{"compound": "monoclinic IO7Sr3", "space_group": "Cm, monoclinic", "method": "DFT (r2SCAN)", "total magnetic moment per atom [μ_B/atom]": 0.00}
{"compound": "Li4Co3OF11", "space_group": "P1", "method": "r²SCAN+U", "total magnetic moment per atom [μ_B/atom]": 0.21}
{"compound": "MnFePt6", "space_group": "P4/mmm", "method": "DFT (r2SCAN)", "total magnetic moment per atom [μ_B/atom]": 1.19}
{"compound": "orthorhombic CaGd2O4", "space_group": "Cmcm, orthorhombic", "method": "DFT (r2SCAN)", "total magnetic moment per atom [μ_B/atom]": 0.00}
{"compound": "rhombohedral Co3RhTi4", "space_group": "R-3m, rhombohedral", "method": "DFT (r2SCAN)", "total magnetic moment per atom [μ_B/atom]": 0.44}
{"compound": "monoclinic CuO8P2Te", "space_group": "P21/m, monoclinic", "method": "r²SCAN+U", "total magnetic moment per atom [μ_B/atom]": 0.00}
{"compound": "Rb2TlNpSe4", "space_group": "P2/m", "method": "r²SCAN+rVV10", "total magnetic moment per atom [μ_B/atom]": 0.00}
{"compound": "CaMnOsP2", "space_group": "I-4m2", "method": "DFT (r2SCAN)", "total magnetic moment per atom [μ_B/atom]": 0.00}
{"compound": "FeB", "space_group": "Cmcm", "method": "DFT (r2SCAN)", "total magnetic moment per atom [μ_B/atom]": 0.96, "measured": "FeB (FeB type, Pnma): saturation moment per atom = 0.56 μB (bulk magnetic measurements)"}
{"compound": "cubic CrSe8V4", "space_group": "F-43m, cubic", "method": "DFT (r2SCAN)", "total magnetic moment per atom [μ_B/atom]": 0.77}
{"compound": "orthorhombic CuN6O12PbTl2", "space_group": "Fmmm, orthorhombic", "method": "DFT (r2SCAN)", "total magnetic moment per atom [μ_B/atom]": 0.05}
{"compound": "Rb3WF7", "space_group": "P4/mbm", "method": "r²SCAN+U", "total magnetic moment per atom [μ_B/atom]": 0.18}
{"compound": "PuFe2AsN", "space_group": "Cmcm", "method": "DFT (r2SCAN)", "total magnetic moment per atom [μ_B/atom]": 0.22}
{"compound": "trigonal As4Ca3Mg2Ni2", "space_group": "P-3m1, trigonal", "method": "DFT (r2SCAN)", "total magnetic moment per atom [μ_B/atom]": 0.06}
{"compound": "monoclinic Bi2FeGaO6", "space_group": "P21/c, monoclinic", "method": "r²SCAN+U", "total magnetic moment per atom [μ_B/atom]": 0.00}
{"compound": "tetragonal AlRh5Ti4", "space_group": "P4/mmm, tetragonal", "method": "DFT (r2SCAN)", "total magnetic moment per atom [μ_B/atom]": 0.00}
{"compound": "monoclinic CrHfKS4", "space_group": "P2/m, monoclinic", "method": "DFT (r2SCAN)", "total magnetic moment per atom [μ_B/atom]": 0.00}
{"compound": "monoclinic Na3Se6U2V", "space_group": "C2/m, monoclinic", "method": "DFT (r2SCAN)", "total magnetic moment per atom [μ_B/atom]": 0.67}
{"compound": "cubic CoRhSc2", "space_group": "Fm-3m, cubic", "method": "DFT (r2SCAN)", "total magnetic moment per atom [μ_B/atom]": 0.00}
{"compound": "orthorhombic Al3GaMn4", "space_group": "Pmmm, orthorhombic", "method": "DFT (r2SCAN)", "total magnetic moment per atom [μ_B/atom]": 0.00}
{"compound": "Rb3Ba2UTe6", "space_group": "C2/m", "method": "r²SCAN+rVV10", "total magnetic moment per atom [μ_B/atom]": 0.00}
{"compound": "orthorhombic Ga2Ge2Sc5", "space_group": "Cmce, orthorhombic", "method": "DFT (r2SCAN)", "total magnetic moment per atom [μ_B/atom]": 0.00}
{"compound": "TaV5Pt2", "space_group": "P-4m2", "method": "DFT (r2SCAN)", "total magnetic moment per atom [μ_B/atom]": 0.00}
{"compound": "rhombohedral IrLa2Ru3", "space_group": "R-3m, rhombohedral", "method": "DFT (r2SCAN)", "total magnetic moment per atom [μ_B/atom]": 0.00}